Simulation summary

GaAs (F-43m, #216), substitutional Bi on the As site at a perfect screw dislocation, Burgers vector 1/2⟨110⟩, line along ⟨110⟩, core structure: glide set, reconstructed with a double period, one defect per 16.0 Å of line
functional: r2SCAN
nearest-neighbour distance of Bi in the bulk, charge state 0: 2.64 angstrom
q_Löwdin(Bi), bulk, defect charge 0: 0.20 e
relaxation volume in the bulk, charge state 0: 15.7 Å3